First-principles data

We ran PBEsol on interstitial C at the coincidence interface of Al-terminated θ-CuAl2(001) with TiN(001) (one solute atom per 0.72 nm², matched at 1:4 surface cells, rotated by 0°, TiN strained by 0.3% and 0.3%) (remark: not checked against measurements; an idealized interface, with no sites tried inside the TiN) and found that its energy of the solute at its most stable segregation site minus that at an interstitial site in bulk CuAl<sub>2</sub> is 0.02 eV.

We ran PBEsol on interstitial H at the Σ5 (310)[001] symmetric tilt grain boundary in θ-CuAl2 (one solute atom per 0.91 nm²) (remark: not checked against measurements) and found that its energy of the solute at its most stable segregation site minus that at an interstitial site in bulk CuAl<sub>2</sub> is 0.00 eV.

We ran r2SCAN on interstitial N at the metastable form of the coincidence interface of Al-terminated θ-CuAl2(001) with N-terminated WC-type TaN(0001) (most stable interstitial site, one solute atom per 1.08 nm², matched at 3:15 surface cells, rotated by 15°, TaN strained by 0.1% and -3.7%) (remark: not checked against measurements; an idealized interface, with no sites tried inside the TaN; the clean interface may be only metastable; a lower structure may exist) and found that its interstitial segregation energy with respect to bulk CuAl<sub>2</sub> (negative if segregation is exothermic) is -0.23 eV.